HSE03 predicts that the (100) surface of Sr2CuFeO3S (space group P4/nmm) (9.6 Å film) has a highest spin moment of any atom of 4.046 μB.

HSE06+D3(BJ) gives a sheet of Cu2MoCl6 (space group R3) (2 layers) a highest spin moment of any atom of 1.598 μB.

vdW-DF gives Sr2VInAl2S8 (space group P-42m) a highest spin moment of any atom of 1.907 μB and a mixing energy relative to SrVAlS4 and SrInAlS4 in the P4/nbm structure of 5.309 meV/atom.

r²SCAN predicts that a neutral missing As atom (next to 3 Al and 1 Ga) in Al3GaPAs3 (space group P3m1, #156) (32-atom simulation cell) has a highest spin moment of any atom of 0.084 μB.